r²SCAN+rVV10 run on amorphous MgSiO3, reaction Mg-O + H2 → Mg-H + H-O of one molecule with one Mg-O bond, at one 2.21 Å bond picked as typical, with the attacked Mg bonded to 5 O, and the leaving O to 2 Si and 1 Mg at angles of 90° and 120° to the bond, with the molecule beside it, before it reacts (remark: a learned potential made the glass; other bonds change too) finished: Bader atomic charge Q of the attacked magnesium centre = 1.72 e, Bader charge on the leaving O atom = -1.65 e, Bader effective charge of the attacking H atom from the molecule = 0.04 e, Bader charge q(H) of the transferred atom = -0.05 e
LDA on r²SCAN+rVV10 geometries run on a proton bound to O at the head-to-tail 90° domain wall on (101) in tetragonal PbTiO3, charge +1, defect at (0, 0.5, 0.5) of the non-polar parent's cell, one defect per 89 Å² of wall (remark: not checked against measurements; the periodic cell distorts the wall's potential step; uncorrected for its images' field, which can attract the wall) finished: binding energy between defect and domain wall, Eb > 0 for attraction = 0.063 eV, unsigned energy difference of the defect between the two domains = 0.021 eV
rev-vdW-DF2 with HSE06 band edges run on zeta-niobium pentoxide, interstitial argon atom (Ar_i), each chemical potential set to the energy per atom of the pure element (remark: a lower state may be missing; not checked against measurements) finished: formation energy with the Fermi level at midgap = 4.40 eV, equilibrium charge state for a mid-gap Fermi level = 0.00 e
r²SCAN+rVV10 on rescaled r²SCAN geometries run on ditantalum nitride (Ta2N) (P-31m), C bound to the Ta vacancy, C neighboring 5 Ta, matrix N moved off the regular sites, counting the energy to form the vacancy, CH4 as C source and H2 as by-product, removed Ta sent to its elemental reservoir (remark: not checked against measurements) finished: solution energy without ZPE correction = 3.33 eV, heat of solution with the ZPE correction calculated in r2SCAN = 2.78 eV
HSE06 on r²SCAN geometries run on amorphous mixed oxide of indium, gallium and zinc in the atomic proportions 1:4:1, O atom (bonded to 2 In and 1 Ga at 1.84 to 2.10 Å), quenched structure 3, no defects (remark: such values missed their lab check; a learned potential made the glass) finished: C_Q(¹⁷O) = 5.19 MHz
r2SCAN run on a-InGaZnO4 with OH (reconstructed) + 5.2 HF nm⁻², recoil ejection of F from the surface, 1.16 nm² slab at 0 K, F launched along the outward normal from 0.69 Å below the top atom, 1 bond to substrate Zn (remark: not checked against measurements; a learned potential made the glass) finished: energy required to fully detach neutral F without re-optimisation of any atomic positions = 6.06 eV
r²SCAN + Kubo-Greenwood on PBEsol geometries run on WC (P-6m2), randomly placed Ti atoms on W sites, 11.8 per 100 lattice sites, or 24% of the W sites, atoms at rest, averaged over directions finished: residual resistivity ρ0 = 111 μΩ·cm, residual resistivity per unit defect concentration = 9.4 μΩ cm per % of sites
HSE06 on r²SCAN geometries run on amorphous indium gallium oxide with an atomic In:Ga ratio of 1:1, Ga atom (bonded to 4 O; 3.89 Å from the defect) at interstitial H (charge -1; as a hydroxyl; nearest metals Ga at 2.4 Å, In at 2.7 Å, In at 2.8 Å, Ga at 3.0 Å and Ga at 3.1 Å) (remark: such values missed their lab check; a learned potential made the glass; it may ionize in a larger cell; metals trap two of the electrons, and in HSE06 such forms are almost never as stable as charge +1) finished: ⁷¹Ga NMR quadrupolar coupling parameter C_Q = -21.0 MHz
HSE06 run on 4H-SiC (P63mc), Cl on C's site next to Ti on Si's site, 4H polytype, charge -1, spin 1, on the quasi-cubic site of C and the quasi-cubic site of Si, about Cs symmetry, nucleus: Ti with 4 C at 2.05 to 2.47 Å and 1 Cl at 2.37 Å, part of the defect and with the most spin (remark: transition-metal guests' couplings missed their lab check; much of the isotropic part may be the PAW potential's error; the orbital term is left out, and may be large) finished: isotropic hyperfine parameter a for ⁴⁷Ti = 26.9 MHz
HSE06-D3(BJ)//r²SCAN+rVV10 run on GaN(0001), with three Cl for every four top Ga atoms, ligand transfer Cl* + H(Me2amd) → Me2amd* + HCl (Me2amd = N,N'-dimethylacetamidinate), which hands Me2amd to a top Ga atom (originally bonded to 3 N and 2 Cl), 1.05 nm² cell (remark: r2SCAN+rVV10 missed its lab check on barriers; a higher saddle may lie on the way; a lower path may exist; includes a rearrangement after desorption; the polar slab has an unscreened field; the saddle may be that of another motion) finished: overall barrier including desorption (largest rise from any state to a later one) = 1.55 eV
PBEsol run on germanium (Ge) (Fd-3m), ordered O-for-Ge substitution (1 per 16 Ge sites), neutral Imm2 Ge15O cell, (111)[11-2] shear, other stress components relaxed (remark: the cell distorts with no load, and only one orientation of that was followed) finished: Cauchy shear stress τ under 21% shear deformation = 3.47 GPa, Cauchy shear stress τ under 22.8% shear deformation = 3.38 GPa, Cauchy shear stress τ under 24.5% shear deformation = 2.65 GPa
HSE06 run on hexagonal La2O3 (P-3m1), Co on La's site (remark: this method missed its lab check on levels) finished: emission FWHM at room temperature for electron capture in charge state 0 = 0.74 eV